Simulation summary

Compound  Symmetry  Case  Functional  Remark  Highest Γ-point phonon frequency [cm^-1]
Pb₄O₂SBr₂  C2/m, monoclinic  -  MACE-MPA-0 (machine-learned potential)  without LO-TO splitting  404
FrGaO₂  I4̄2d, tetragonal  in the FrInO₂ lattice  DFT-HSE06  doubtful; without LO-TO splitting  690
Mg₂ScNbO₆  C2/m, monoclinic  -  DFT-PBEsol  without LO-TO splitting  793
InGaAl₃Sb₅  Imm2, orthorhombic  -  DFT-r2SCAN  without LO-TO splitting  332
V2CAl  R-3m  -  SevenNet-0 (machine-learned potential)  without LO-TO splitting  507
Na₂CuSbS₄  I4̄2m, tetragonal  -  PET-OMAD-S (machine-learned potential)  without LO-TO splitting  346
CdHgZn₃S₃Te₂  Cm, monoclinic  -  MACE-MPA-0+D3(BJ) (machine-learned potential)  without LO-TO splitting  304
barium antimonate  P4/mmm, tetragonal  -2% equibiaxial strain in (001)  DFT-r2SCAN  without LO-TO splitting  929